DFT results

crystal & space group & case & theory & remark & result \\
\hline
Fe$_3$Pt$_2$ & - & slab cut parallel to the (001) plane, approximately 9 Å thick, {100} in cubic notation, with cobalt replacing the outermost iron & r2SCAN meta-GGA & - & density of states within about 0.2 eV of the Fermi energy 1.057 states/eV per atom; near-E$_F$ spin polarization -69.90 %; maximum spin magnetic moment on a single atom 3.188 μ_B \\
NbTi$_5$C$_6$ & P2/m, no. 10 & neutral Nb-on-Ti antisite (site 2 of 3), 24-atom supercell, referenced to the pure elements & MACE-MPA-0 (machine-learned potential) & - & defect formation energy 0.52 eV \\
BaAu3Si & P21/m & - & rev-vdW-DF2 & - & density of states within about 0.4 eV of the Fermi energy 0.368 states/eV per atom \\
CoSb$_2$O$_3$Br$_2$ & P$\bar{1}$, no. 2 & atomically thin sheet, N = 2 layers & r2SCAN meta-GGA & not the ground state & ionization energy 5.75 eV \\
Ba3CaF8 & I4/mmm & - & M05-2X & - & computed maximum gap around the Fermi energy 11.73 eV; computed gap between the highest occupied and lowest unoccupied levels 11.73 eV \\
Sn$_3$S$_5$Se & P31m, no. 157 & atomically thin sheet, N = 2 layers & r²SCAN+D3(BJ) & - & hole eff. mass (directional harmonic avg.) 0.478 mₑ \\
Sc$_2$In$_{10}$CN$_{11}$ & P1, no. 1 & - & DFT-LDA & - & computed gap between the highest occupied and lowest unoccupied levels 0.066 eV \\
HfTi$_4$Se$_8$Te$_2$ & P$\bar{3}$m1, no. 164 & Al dopant on a Ti site (site 1 of 2), 1 in every 12 substituted & HSE06+D3(BJ) & - & density of states within about 0.4 eV of the Fermi energy 0.196 states/eV per atom \\